Calculated properties

DFT (LDA) gives PbCd₄S₄Se in I4̄m2 (+3% equibiaxial strain in (100), other strain components zero) (remark: doubtful) a harmonic mean of the directional hole effective masses of 1.521 m₀ and a strain energy per atom of 17.59 meV per atom.
DFT-PBE predicts that Ga3AlP2As2 in R3m has a harmonic mean of the directional hole effective masses of 0.161 m₀.
DFT-PBEsol gives In₂GeSiO₇ in Cm (remark: doubtful) a harmonic mean of the directional hole effective masses of 2.524 m₀.
WC gives AlN in F4̄3m (-1% (111) biaxial strain) a harmonic mean of the directional hole effective masses of 0.656 m₀.
DFT-PBEsol gives Ga₄HfGeSi₂O₁₄ in Cm (remark: doubtful) a harmonic mean of the directional hole effective masses of 1.864 m₀.
DFT-PBEsol gives MgLaYO₄ in I4mm (2 GPa) (remark: doubtful) a harmonic mean of the directional hole effective masses of 1.655 m₀.
DFT-PBEsol predicts that AlBN2 in P3m1 (-3% biaxial strain in the (0001) plane) has a harmonic mean of the directional hole effective masses of 1.145 m₀, a strain energy per atom of 29.48 meV per atom and a direction-averaged in-plane stress σip (positive for tension) of -20.44 GPa.
mBJ gives CdZnSc4O8 in F-43m (at 20 GPa) a harmonic mean of the directional hole effective masses of 1.248 m₀.
DFT (LDA) predicts that beta-Cu₂HgI₄ (uniaxial strain ∥ [110]: +2.4%, transverse dimensions constant) (remark: doubtful: the gap is so narrow that the bands may be inverted) has a harmonic mean of the directional hole effective masses of 0.334 m₀.
DFT-PBE predicts that orthorhombic V₂O₅ in Pmmn (+1% equibiaxial strain in (100), other strain components zero) has a harmonic mean of the directional hole effective masses of 3.579 m₀, a strain energy per atom of 1.074 meV per atom and a direction-averaged in-plane stress σip (positive for tension) of 1.208 GPa.
DFT-PBEsol predicts that ordered Cd₀.₅Zn₀.₅S in R3m (uniaxial strain ε = -1.6% along [0001]) has a harmonic mean of the directional hole effective masses of 0.326 m₀, a strain energy per atom of 1.769 meV per atom and an axial stress under uniaxial loading (tensile positive) of -1.474 GPa.
DFT-PBE gives ZrO₂ in Pca2₁ a harmonic mean of the directional hole effective masses of 1.892 m₀.
DFT-PBE gives MgZnSiSe₄ in C2/m (remark: doubtful: the gap is so narrow that the bands may be inverted) a harmonic mean of the directional hole effective masses of 0.577 m₀.
PBE+rVV10L predicts that Ge5Si11 in Pm (+1% biaxial strain in the (001) plane) has a harmonic mean of the directional hole effective masses of 0.183 m₀.
DFT-PBEsol gives InGaO3 in Cm (+1.5% uniaxial strain along [010], other dimensions held) (remark: doubtful) a harmonic mean of the directional hole effective masses of 3.663 m₀.
DFT (LDA) gives ScSb₃STe₅ in R3m a harmonic mean of the directional hole effective masses of 0.144 m₀.
DFT-r2SCAN gives trirutile ZnTa₂O₆ a harmonic mean of the directional hole effective masses of 1.860 m₀.
DFT-r2SCAN gives a nanosheet of ordered ZrS₁.₂₅Se₀.₇₅ (biaxial in-plane strain ε = +1.6%) a harmonic mean of the directional hole effective masses of 0.245 m₀.
DFT (LDA) predicts that MgCd₃S₂Se₂ in Amm2 has a harmonic mean of the directional hole effective masses of 0.279 m₀.
GFN1-xTB (tight binding) predicts that ordered W₀.₅Mo₀.₅S₂ in P6̄m2 (-2.4% (0001) biaxial strain) (remark: doubtful: it relaxed to a cell whose proportions differ from the given one's by over 8%) has a harmonic mean of the directional hole effective masses of 0.959 m₀, a strain energy per atom of 13.96 meV per atom and a direction-averaged in-plane stress σip (positive for tension) of -5.603 GPa.
DFT-PBEsol gives ScInAl₂Se₆ in R3 a harmonic mean of the directional hole effective masses of 0.782 m₀, a Hill shear modulus of 30.35 GPa, an E_Hill of 79.96 GPa, a second-order elastic constant C11 of 115.9 GPa and a second-order elastic constant C12 of 55.54 GPa.
DFT-PBEsol gives ScTlMo2O8 in P-3m1 (-2.4% uniaxial strain along [0001]) a harmonic mean of the directional hole effective masses of 1.171 m₀, a strain energy per atom of 1.523 meV per atom and an axial stress under uniaxial loading (tensile positive) of -0.859 GPa.
WC predicts that rock-salt MgS in Fm3̄m (+2% equibiaxial strain in (001), other strain components zero) has a harmonic mean of the directional hole effective masses of 0.485 m₀.
PBE+D3 gives Mg3B2Se6 in Pnnm a harmonic mean of the directional hole effective masses of 0.991 m₀.